DFT results

Formula; Space group; Case; Functional; Average outward movement of the atoms coordinating the defect site [Å]; Maximum displacement of a host atom from its unrelaxed position [Å]
MgSiO3; R3c; neutral Si vacancy, 40-atom cell; r²SCAN; 0.206; 0.284
CSi3; R3m; neutral V_Si (next to 4 Si), 28-atom cell; GGA-PBEsol; -0.316; 0.469
V2CoNiSi2; R3m; neutral v_Si (next to 3 Co and 1 Ni), 24-atom cell; GGA-PBEsol; 0.033; 0.067
LiLa4CuO8; Cmmm; neutral V_O (next to 1 Cu and 1 Li), 28-atom cell; LDA; -0.056; 0.186
YScAlN3; P1; neutral V_Y (site 2 of 2), 24-atom cell; r²SCAN; 0.069; 0.177
Ir2Pd; I4/mmm; neutral V_Ir, 27-atom cell; GGA-PBE; -0.051; 0.115
Hg2ZnTe3; P1; neutral Te vacancy (site 3 of 6), 24-atom cell; r²SCAN; -0.130; 1.454
ScTaB4; Pmmm; neutral Ta vacancy, 24-atom cell; GGA-PBEsol; 0.009; 0.044
GeSi3O8; Immm; neutral V_Si (site 1 of 2), 48-atom cell; GGA-PBEsol; 0.126; 0.210
BeZnSe2; P3m1; neutral V_Be, 36-atom cell; GGA-PBE; 0.055; 0.241
YIn3N4; Pm-3m; neutral V_N (next to 4 In and 2 Y), 32-atom cell; r²SCAN; 0.027; 0.055
HfWTi2O8; Cmm2; neutral Ti vacancy (site 2 of 2), 24-atom cell; GGA-PBEsol; 0.159; 0.247
ZnHgSeTe; Pmm2; neutral V_Te, under +0.5% of biaxial strain in the (100) plane ({100} on the underlying tetragonal axes), 32-atom cell; GGA-PBE; -0.120; 0.841
Sn2GeSTe2; P3m1; neutral Te_Sn (3-fold site), 24-atom cell; GGA-PBE; 0.437; 0.529
Sb2Se2Te; R-3m; neutral Sb_Se, 35-atom cell; PBE+D3(BJ); -0.044; 0.105
thortveitite-type In2Si2O7; -; neutral V_Si, 33-atom cell; GGA-PBEsol; -0.098; 0.394